When the magnesium fluoride (100)/tellurium(10-10) interface is calculated with r2SCAN+rVV10 with HSE06 band edges, the valence band offset ΔEv (positive if lower in the substrate) is -6.27 eV and the conduction band offset ΔEc (positive if lower in the substrate) is 2.95 eV.
When the cadmium silicon arsenide (110)/CaCd2Sb2(0001) interface is calculated with r2SCAN+rVV10 with HSE06 band edges, the valence band offset ΔEv (positive if lower in the substrate) is -0.476 eV and the conduction band offset ΔEc (positive if lower in the substrate) is 0.399 eV.